GGA-PBEsol predicts that the (100) surface of ordered Cd0.8Hg0.2O in C2/m (19.3 Å film) has a workfunction of 4.83 eV.

PBEsol+DMFT gives Hf2Ti2CrN4 in Cm a largest screened d-shell local moment in the paramagnetic phase of 1.131 Bohr magnetons, a largest equal-time local magnetic moment of any d shell of 2.262 Bohr magnetons and a quasiparticle mass renormalization of 1.936.